Computed values

CaGeMgO$_{4}$ in Pnma by r2SCAN (on a learned potential's structures, which DFT didn't relax again where its forces were small, with any size correction from that potential's own relaxations) → E$_{m}$ (Cu_i, lowest-barrier path) 0.704 eV
wurtzite-derived Mg$_{2}$N$_{3}$Sb, ion: Cu, by: interstitial, directions: 1 by r2SCAN (on a learned potential's structures, which DFT didn't relax again where its forces were small, with any size correction from that potential's own relaxations) → E$_{m}$ (Cu_i, lowest-barrier path) 0.413 eV
MgB2O4 in C2/c by r2SCAN (on a learned potential's structures, which DFT didn't relax again where its forces were small, with any size correction from that potential's own relaxations) (remark: here with no correction for the supercell's size) → E$_{m}$ (Cu_i, lowest-barrier path) 0.731 eV
Mn$_{2}$O$_{5}$V in C2/c by r2SCAN+U (on a learned potential's structures, which DFT didn't relax again where its forces were small, with any size correction from that potential's own relaxations) (remark: here with no correction for the supercell's size) → E$_{m}$ (Cu_i, lowest-barrier path) 0.82 eV
As$_{2}$MgO$_{6}$ in P$\bar{3}$1m by r2SCAN+U (on a learned potential's structures, which DFT didn't relax again where its forces were small, with any size correction from that potential's own relaxations) → E$_{m}$ (Cu_i, lowest-barrier path) 0.11 eV
zircon-type AsO$_{4}$Sm by r2SCAN (on a learned potential's structures, which DFT didn't relax again where its forces were small, with any size correction from that potential's own relaxations) → E$_{m}$ (Cu_i, lowest-barrier path) 0.032 eV
Ca$_{2}$Mn$_{3}$O$_{8}$ in C2/m by r2SCAN (on a learned potential's structures, which DFT didn't relax again where its forces were small, with any size correction from that potential's own relaxations) (remark: here with no correction for the supercell's size) → E$_{m}$ (Cu_i, lowest-barrier path) 0.683 eV
orthorhombic GdO$_{3}$Sc by r2SCAN (on a learned potential's structures, which DFT didn't relax again where its forces were small, with any size correction from that potential's own relaxations) → E$_{m}$ (Cu_i, lowest-barrier path) 0.366 eV